Simulation summary

According to PBE0-D3(BJ)//ωB97X-D3(BJ), the gas-phase ion-pair formation e⁻ + 1,4-C6H4F2 → C6H3F2⁺ (SMILES Fc1[c]cc(F)cc1) + H⁻ + e⁻ (parent molecule: 1,4-difluorobenzene) (remark: not checked against measurements) has a thermochemical reaction threshold ΔE(0 K) of 13.25 eV.

At the DFT (r2SCAN) level, an O atom (bonded to 2 In and 1 Ga at 1.83 to 2.14 Å) in amorphous mixed oxide of indium, gallium and zinc in the atomic proportions 4:1:1 (defect-free, quenched sample 2) (remark: such values missed their lab check; a learned potential made the glass) shows a ¹⁷O quadrupolar coupling constant C_Q of 4.70 MHz and an EFG tensor asymmetry of 0.83.

At the hybrid DFT (HSE06) level, Se on O's site in cubic Y2O3 (Ia-3) (with the pure elements as reservoirs) (remark: not checked against measurements) shows a midgap formation energy of 4.88 eV, an equilibrium charge state for a mid-gap Fermi level of 0.00 e, an E_f(q = +4, E_F = E_VBM) of -1.25 eV, an E_f(q = +2, E_F = E_VBM) of 1.02 eV and an E_f(q = 0, E_F = E_VBM) of 4.88 eV.

At the PBE0-D3(BJ)//ωB97X-D3(BJ) level, the reaction SiH2(OH2)(g) + e⁻ → SiH(OH2)⁺(g) + H⁻(g) + e⁻ (remark: not checked against measurements) shows a thermochemical reaction threshold ΔE(0 K) of 9.06 eV.

At the DLPNO-CCSD(T)/CBS//B3LYP-D4 plus ωB97M-V/SMD solvation level, Si-H bond cleavage in Si(GeH3)F2-H (SiGe cluster model) by aqueous HF (3 further explicit waters, etchant at 1 mol/L, associative path) (remark: this method missed its lab check; the change with temperature is unreliable) shows a log10 of the reaction rate per bond in 1/s from the Eyring equation at 80 °C with 1 M etchant of 2.3.

At the HSE06 on r²SCAN geometries level, an In atom (bonded to 4 O; to 5 O without the defect; 3.42 Å from the defect) at an O vacancy holding two H (charge 0; as two H on metals; the missing O was bonded to 1 In, 1 Ga and 2 Zn; nearest metals Ga at 1.9 Å, Zn at 2.2 Å, In at 2.4 Å, Zn at 2.5 Å and Ga at 3.5 Å) in a-InGaZnO4 model prepared by cooling at 3 K/ps (remark: such values missed their lab check, which had only other elements; a learned potential made the glass) shows a ¹¹⁵In nuclear quadrupole coupling constant (C_Q) of 190 MHz.

According to PBE0-D3(BJ), gaseous GaH2(OH) has a R(Ga-H), central atom-ligand of 1.540 Å, a R(Ga-O), central atom-ligand of 1.781 Å, a central Ga atomic charge from intrinsic atomic orbitals of 0.78 e and a net Bader charge on the Ga center of 1.39 e.

At the r²SCAN+rVV10//rev-vdW-DF2 level, SiO adsorbed on Mo(110) (remark: the same calculation in rev-vdW-DF2 missed its lab check) shows an adsorption energy E_ads (negative = bound) of -3.79 eV and a formation energy relative to H2O(g), SiH4(g) and H2(g) of -2.04 eV.

At the LAK on r²SCAN geometries level, an O atom (bonded to 2 In and 2 Zn; 3.07 Å from the defect) at an O vacancy (charge 0; the missing O was bonded to 3 In; nearest metals In at 2.0 Å, Zn at 2.2 Å, In at 2.4 Å, In at 2.5 Å and In at 2.9 Å) in amorphous mixed oxide of indium, gallium and zinc in the atomic proportions 5:1:3 (remark: such values missed their lab check; a learned potential made the glass; the structure isn't a minimum in HSE06; it may ionize in a larger cell) shows a ¹⁷O quadrupolar coupling constant C_Q of 2.43 MHz.

At the scalar-relativistic MP2 level, a pair of neutral Fe and Sn atoms in vacuum (lowest electronic state found, head-on collision, by centre-of-mass energy) (remark: not checked against measurements; less sure, as one determinant describes the pair poorly; far from CCSD(T), as second order isn't enough) shows a minimum internuclear distance at a collision energy of 30 eV of 1.357 Å.

According to DD-PBE0, Cl on O's site in amorphous In-Ga-Zn oxide (In:Ga:Zn = 1:3:6) (at an O site originally bonded to Ga at 1.83 Å, Zn at 1.94 Å, Zn at 1.94 Å, Zn at 2.40 Å, Fermi level at the conduction band minimum, against ½Cl2 and ½O2) (remark: a learned potential made the glass; not checked against measurements; one site in one model) has a defect formation energy, q = +1 of 2.82 eV.

At the PBEsol (partly with r²SCAN force constants) + T-matrix and Boltzmann transport level, the point defect O_i in beta-silicon nitride (charge -2, no free-carrier scattering, 1e20 defects/cm³) (remark: the same calculation in r2SCAN missed its lab check on dopants that give free carriers; the defect's scattering is probably a little low; this method makes the pure crystal's conductivity far too high) shows a lattice thermal conductivity perpendicular to the c axis at 300 K of 69.1 W/(m·K) and a c-axis lattice thermal conductivity κ_L at 300 K of 135 W/(m·K).

According to HSE06 on r²SCAN+rVV10 geometries, an unsupported MgO(100) film (NaCl structure, Fm-3m, 8 cation layers) (at -2% biaxial strain, bare) (remark: not checked against measurements) has a surface energy (mean of both faces, relative to the equally strained crystal) of 0.87 J m-2, an energy relative to the bulk rock salt (Fm-3m) phase without strain of 137.7 meV per cation, an energy of the equally strained crystal that it was cut from relative to the bulk rock salt (Fm-3m) phase without strain of 22.9 meV per cation and an absolute difference in E_vac between the top and bottom surfaces of 0.00 eV.

According to r²SCAN-D4/SMD//B3LYP-D4, the aqueous cleavage of the Ge-O bond of GeH2(SiH3)-OH (a cluster model of SiGe) by HF with H3O⁺ (3 further explicit waters, etchant at 1 mol/L, its parts already together, associative path) (remark: this method missed its lab check; the change with temperature is unreliable; rough, as its top isn't a saddle) has a base-10 logarithm of the per-bond Eyring rate in s⁻¹ at 80 °C and a pre-associated etchant concentration of 1 mol L⁻¹ of 6.4.

At the PBE0-D3(BJ) level, the gas-phase reaction TeMe(NEt2) → TeMe + NEt2 (remark: not checked against measurements; spin-orbit coupling is treated only roughly) shows a BDE_298 of 157.5 kJ mol⁻¹ and a reaction entropy ΔS_r (298 K, 1 bar) of 173 J/(mol K).

At the DFT (r2SCAN) level, interstitial H in amorphous In-Ga-Zn oxide (In:Ga:Zn = 3:2:1) (charge -1, with H bonded to In at 1.84 Å, In at 1.93 Å, and 2.47 Å from the nearest O) (remark: a learned potential made the glass; this method's wavenumbers just missed their lab check) shows a highest-frequency H vibrational mode (harmonic) of 1595 cm-1 and a Q_B(H) of -0.45 e.

At the DFT (r2SCAN) level, wurtzite GaN with Lu on 25% of the cation sites (stress-free, one quasi-random Ga36Lu12N48 cell, single domain) (remark: not checked against measurements) shows an elastic tensor component C11 of 278 GPa, an elastic tensor component C12 of 131 GPa, an elastic tensor component C13 of 115 GPa, an elastic tensor component C33 of 259 GPa and an elastic tensor component C44 of 77 GPa.

According to rev-vdW-DF2, solid Zr(C8H11)2Cl2 (C8H11 has SMILES Cc1c[c-](C)cc1C) (molecular crystal, space group C2/c, 2 formula units per primitive cell) has a density of 1.620 g/cm^3 and a lattice constant along the unique axis of 6.636 Å.

At the r²SCAN+rVV10 level, one Kr atom in SiO2 (amorphous, low density) (at one cell's lowest site, centred 3.53 Å from the nearest atom of the undisturbed glass, closest contact Kr to O 3.54 Å, at rest) (remark: the glass is a bond-switching model) shows a Bader effective charge of krypton of 0.01 e, a maximum atomic displacement of the glass of 0.02 Å and an E_strain (glass) of 0.00 eV.

At the r²SCAN+rVV10 level, the reaction HfCp(OMe)3 → C8H13HfO3* + H* (by C-H scission; HfCp(OMe)3 = (cyclopentadienyl)trimethoxohafnium) at a full inhibitor layer of (dimethylamino)trimethylsilane (bound by SiMe3(NMe2) → SiC5H14N* + ½ H2; 1.9 per nm²), less one molecule per cell, on bare Ru(0001) surface (1.57 nm² cell) (remark: not checked against measurements) shows a reaction energy before product desorption, relative to the separated reactants of -2.72 eV.

At the ωB97M-V//ωB97X-D3(BJ) level, the gas-phase dissociation BCl3(NMe3)⁺ (in loosely held pieces) → BCl3⁺ + NMe3 (remark: not checked against measurements) shows a ΔE of dissociation at 0 K of 3.94 eV.

According to r²SCAN+rVV10//rev-vdW-DF2, AlCl on Pt(111) (1.29 nm² cell) (remark: not checked against measurements; the surface itself rearranges; lies above a mixture of thinner and denser layers in rev-vdW-DF2) has a coverage-averaged adsorption energy at 11.7/nm², per adsorbate, negative when stable of -3.60 eV.

According to DFT (r2SCAN), N on O's site in monoclinic ZrO2 (P21/c) (in its lowest form at each charge) (remark: the supercell may bias an open shell's anisotropy; not checked against measurements) has a dΔE_f/dε for (001) in-plane biaxial strain (positive in tension), q = +4, ε_F = 0 at the VBM of 11 meV/% and a dE^f/dε under [100] uniaxial tension, charge state +4, E_F = E_V of 8 meV/%.

At the PBEsol on rescaled r²SCAN geometries (VASP) level, N substituting for P at the (110) antiphase boundary in gallium(III) phosphide (GaP) (No. 216) (after sliding sideways from the ideal structure, charge 0) (remark: not checked against measurements; the reference site may not be converged) shows an E_seg at the site nearest the fault plane, negative for binding of 0.225 eV and an E_seg at the most stable site near the fault, negative for binding of -0.206 eV.

At the RPBE on rescaled r²SCAN geometries level, a self-supporting film (orientation (110), thickness 1.17 nm) of tantalum metal (Ta) (No. 229) (5 atomic layers, with 6.5 Cl atoms/nm² adsorbed in an ordered layer on the top face) (remark: this method missed its lab check on elements' work functions) shows a work function Φ averaged over both faces of 4.34 eV.

At the r²SCAN+rVV10//rev-vdW-DF2 level, the TaN(10-11) surface reaction NH2NH* → NH2N* + H* (ε phase, N-terminated slab) (remark: the same calculation in rev-vdW-DF2 missed its lab check) shows a transition-state energy relative to the adsorbed reactant of 0.91 eV.

According to r²SCAN ΔSCF on r²SCAN+rVV10 geometries, an O atom (bonded to C, and to Si of the surface) of intact adsorbed HCOOH on bare Si(100), with buckled dimers (p(2×2)) (coverage 0.85 per nm²) (remark: not checked against measurements; at best metastable, as a reacted form is lower) has an O 1s binding energy shift relative to O bonded to C in gas-phase HCOOH of -2.93 eV, an initial-state O 1s chemical shift referenced to C-bonded O in the free HCOOH molecule of 0.34 eV and an O 1s core-level shift minus its initial-state part, relative to O bonded to C in gas-phase HCOOH of -3.27 eV.

At the rev-vdW-DF2 level, HCOO on Cl-precovered Rh(111) (6.0 Cl/nm²) (1.01 nm² cell) (remark: this method missed its lab check on clean surfaces) shows a formation energy relative to H2O(g), CH4(g) and H2(g) of 1.42 eV and a change in adsorption energy relative to the clean surface (positive = weaker binding) of 0.29 eV.

At the ωB97M-V/C-PCM//B3LYP-D4 with no outer waters level, the binding equilibrium C6H5O7³⁻ + [Mn(H2O)6]²⁺ ⇄ [Mn(C6H5O7)(H2O)4]⁻ + 2 H2O (aqueous) (ligand, in any protonation state: citrate) (remark: the same calculation in ωB97M-V/SMD missed its lab check) shows a log10 of the stability constant at 25 °C of 25.1.

According to optB86b-vdW on r²SCAN geometries, Fe diffusion via vacancies in copper (Cu) (No. 225) (on Cu's site, paired with a vacancy of Cu) (remark: not checked against measurements) has a barrier to long-range 3D migration of 0.80 eV, a highest saddle-point energy for solute jumps, relative to the most stable solute–vacancy pair of 0.80 eV and a vacancy–solute binding energy, positive for attraction of 0.02 eV.

According to HSE06 on r²SCAN geometries, an In atom (bonded to 5 O; 3.65 Å from the defect) at an O vacancy (charge +2; the missing O was bonded to 2 In and 1 Ga; nearest metals In at 2.2 Å, In at 2.2 Å, Ga at 2.3 Å, Ga at 3.5 Å and Ga at 3.5 Å) in amorphous indium gallium oxide with an atomic In:Ga ratio of 1:1 (remark: such values missed their lab check, which had only other elements; a learned potential made the glass) has a ¹¹⁵In nuclear quadrupole coupling constant (C_Q) of -229 MHz.

According to transition-state theory on HSE06-D3(BJ)//r²SCAN+rVV10, the ligand transfer F* + HCOOH → HCOO* + HF, which hands HCOO to a top Ga atom (originally bonded to 3 F and 2 O) on fluorinated (010)-oriented beta-phase Ga2O3, fluorine areal density 11.6×10¹⁴ cm⁻² (1.37 nm² cell) (remark: r2SCAN+rVV10 missed its lab check on barriers; a lower path may exist; the barrier may be largely the molecule's release from another site; the saddle may be that of another motion; the surface is metastable, as it has a lower form) has a common logarithm of the reaction frequency per free site in s⁻¹ at 350 °C, gas supplied at 1 Torr of 4.1, a log10(k/s⁻¹) from the adsorbed state at 150 °C of 1.0, a log10(k/s⁻¹) from the adsorbed state at 250 °C of 3.3 and a log10(k/s⁻¹) from the adsorbed state at 350 °C of 4.8.